Simulation summary

gas-phase reaction [AlH2(OMe)]2 → 2 AlH2(OMe) by a collision-limit estimate on ωB97M-V//PBE0-D3(BJ) (remark: not checked against measurements) → log10 of an upper bound on the high-pressure rate constant in s⁻¹ at 200 °C -7.1, log10 of an upper bound on the high-pressure rate constant in s⁻¹ at 300 °C -2.4, log10 of an upper bound on the high-pressure rate constant in s⁻¹ at 400 °C 0.9
amorphous indium-zinc oxide (1:2 In:Zn), O atom (bonded to 2 In and 1 Zn; 2.49 Å from the defect) at an O vacancy (charge +2; the missing O was bonded to 2 In and 2 Zn; nearest metals In at 2.2 Å, Zn at 2.3 Å, Zn at 2.4 Å, In at 2.6 Å and Zn at 3.4 Å) by r2SCAN (remark: not checked against measurements; a learned potential made the glass; includes a lasting rearrangement of the glass; without the cell's charged background, about 0.2 eV higher per unit of positive charge; with the core hole its sign may differ) → initial-state contribution to the O 1s binding energy shift from the average over O atoms in the defect-free film 0.06 eV, change in the atom's initial-state O 1s binding energy on introducing the defect 0.68 eV
a-Al2O3 (7.2 OH/nm²), reaction [C5H7O2]* + Mo(CO)6 → [C5H7O2]Mo(CO)5* + CO at a full inhibitor layer of acetylacetone (enol) (bound by Hacac + OH* → C5H7O2* + H2O; 3.6 per nm²), less one molecule per cell,, 1.11 nm² cell by HSE06-D3(BJ)//r²SCAN+rVV10 (remark: not checked against measurements; one patch of a glass that a learned potential made; the slab has a lower form) → apparent barrier (transition state vs. separated reactants) 0.76 eV, barrier height measured from the adsorbed state 1.29 eV, ΔE_r for forming the adsorbed products from the non-interacting reactants 0.27 eV, energy of the separated products relative to the separated reactants 0.39 eV
surface reaction Si3H8* → SiH3SiHSiH3* + H* on the Ni-terminated δ-Ni2Si(100) surface (axes b < a < c) by harmonic transition-state theory on rev-vdW-DF2 (remark: this method missed its lab check on barriers; an adsorbate has partly split; the barrier may be too low, as DFT didn't follow the whole path; it probably has a faster way to split) → log10 of the forward rate constant in s⁻¹ at 200 °C 8.8, log10 of the forward rate constant in s⁻¹ at 300 °C 9.7, log10 of the forward rate constant in s⁻¹ at 400 °C 10.3
180° domain wall on (110) in ferroelectric orthorhombic Pca2_1 Hf0.5Zr0.5O2 with Al substituted for Hf at the wall, with the tetragonal pattern reversed and the polar layers in register, cations ordered in planes that alternate along c, charge -1, defect at (0, 0, 0) of the non-polar parent's cell, one defect per 74 Å² of wall, wall moving with oxygen crossing the cation plane by LDA on r²SCAN+rVV10 geometries (remark: not checked against measurements; depends on the cell's width) → activation energy for motion of an equal area of pristine domain wall 0.257 eV
Mo substituting for one Cu atom at a depth of 1.8 Å in Cu(100) by r²SCAN+rVV10 on rescaled rev-vdW-DF2 geometries (remark: the same calculation in rev-vdW-DF2 missed its lab check on pure metals) → substitution energy of Mo for Cu relative to bulk Mo and bulk Cu 1.88 eV, seg. energy (ref. like site at depth 5.4 Å, negative favors this site) 0.02 eV
the reaction Ir(CH3C(O)CHC(CH2)O)(acac)* → Ir(acac)* + CH3C(O)CHC(CH2)O* on Si-terminated IrSi(011) (axes b < a < c), acac: acetylacetonate by harmonic transition-state theory on RPBE//rev-vdW-DF2 (remark: the barrier may be too low, as DFT didn't follow the whole path; the barrier may be far too high, as the path may not begin at the reactant's lowest pose) → log10 of the forward rate constant in s⁻¹ at 200 °C 11.3, log10 of the forward rate constant in s⁻¹ at 300 °C 11.9, log10 of the forward rate constant in s⁻¹ at 400 °C 12.4, log10(k_rev/s⁻¹) at 300 °C, per site at unit coverages 6.0
O interstitial in an amorphous In-Zn mixed oxide (In:Zn = 1:1 by moles of metal), at a site where it rests at charge 0 as a peroxide ion, with O bonded to In at 2.16 Å, In at 2.16 Å, and O bonded to Zn at 2.01 Å, In at 2.23 Å, Fermi level at the conduction band minimum, against ½O2 by HSE06 (remark: a learned potential made the glass; not checked against measurements, and a related check on crystals missed; a single hole may be bound too weakly; one site in one model) → formation energy at charge -1 0.81 eV
the gas-phase ion-pair formation e⁻ + TaF3Cl2 → TaF2Cl2⁺ + F⁻ + e⁻ by B2GP-PLYP-D3(BJ)//ωB97X-D3(BJ) (remark: not checked against measurements) → thermochemical threshold at 0 K 9.69 eV
reaction BCl2(PH3)(g) + e⁻ → BCl2⁻(g) + PH3⁺(g) + e⁻ by CCSD(T)//ωB97X-D3(BJ) (remark: not checked against measurements) → thermochemical threshold at 0 K 9.17 eV
zinc-blende indium monoarsenide [F-43m], Al-on-In substitution, neutral, 1e20 defects/cm³ by PBEsol (partly with r²SCAN force constants) + T-matrix and Boltzmann transport (remark: the same calculation in r2SCAN missed its lab check; the host's gap nearly or wholly closes in this functional) → mode-averaged phonon-defect scattering rate at ν = 0.5 THz 0.059 ns⁻¹, mode-averaged phonon-defect scattering rate at ν = 1 THz 1.7 ns⁻¹, mode-averaged phonon-defect scattering rate at ν = 1.5 THz 21 ns⁻¹, mode-averaged phonon-defect scattering rate at ν = 2 THz 48 ns⁻¹
clean W(110) surface, C atom (in C3H9Si; bonded to 3 H and Si, and to W of the surface; one of 2 alike) of the adsorbed product of the step SiMe3(NMe2) → SiMe3* + NMe2*, coverage 0.88 per nm² by r²SCAN ΔSCF on r²SCAN+rVV10 geometries (remark: its lab check passed, but had no case like this; the product may have lower forms) → BE(C 1s) relative to the Fermi edge with single-line experimental calibration 283.95 eV